Calculated properties

Crystal	Case	Theory	Remark	Result
clean Cu(110) surface after uptake of 16.7 H atoms/nm²	reaction H(g) → H(surface), 0.72 nm² cell	rev-vdW-DF2//r2SCAN+rVV10	r2SCAN+rVV10 missed its lab check; a rebuilt layer, which a real surface needn't reach	ΔEr averaged over coverage from 0 to this value -2.51 eV
RuH₂(PF₃) adsorbed on the Al-terminated RuAl(100) surface precovered with 7.4 Al atoms/nm²	1.07 nm² cell	rev-vdW-DF2	-	minimum adsorbate–surface Ru–Al distance 2.44 Å; minimum adsorbate–surface H–Al distance 1.85 Å; ruthenium–phosphorus bond length in the adsorbate 2.21 Å; longest intra-adsorbate F-P bond length 1.60 Å; ruthenium–hydrogen bond length in the adsorbate 1.71 Å